the gas-phase dissociation HOCH2CH2OH⁺ → HOCH2CH2O + H⁺, parent molecule: ethylene glycol; ωB97M-V//ωB97X-D3(BJ) (remark: not checked against measurements); dissociation energy at 0 K 8.33 eV
unimolecular decomposition SeCl₃⁻ → Cl + SeCl₂⁻ in vacuum; ωB97M-V//ωB97X-D3(BJ) (remark: not checked against measurements); dissociation energy at 0 K 2.60 eV
the gas-phase dissociation GeF3(NH2)⁻ → GeF3⁻ + NH2; ωB97M-V//ωB97X-D3(BJ) (remark: not checked against measurements); dissociation energy at 0 K 0.79 eV
the gas-phase dissociation TiF2Cl2⁺ → TiFCl2 + F⁺; ωB97M-V//ωB97X-D3(BJ) (remark: not checked against measurements); dissociation energy at 0 K 11.17 eV
anion dissociation (TeH(SiH₃)⁻ → Te(SiH₃) + H⁻, gas phase); ωB97M-V//ωB97X-D3(BJ) (remark: not checked against measurements); dissociation energy at 0 K 1.98 eV
gas-phase dissociation Ir(MeCp)(C2H4)2⁻ → Ir(MeCp)(C2H4)⁻ + C2H4; ωB97M-V//ωB97X-D3(BJ) (remark: not checked against measurements; the ion is at best metastable); dissociation energy at 0 K 0.60 eV
the gas-phase dissociation In(O)Me⁺ → InMe + O⁺; ωB97M-V//ωB97X-D3(BJ) (remark: not checked against measurements); dissociation energy at 0 K 8.68 eV
gas-phase dissociation WF5(OSiMe3)⁻ → WF5 + OSiMe3⁻; ωB97M-V//ωB97X-D3(BJ) (remark: not checked against measurements); dissociation energy at 0 K 4.28 eV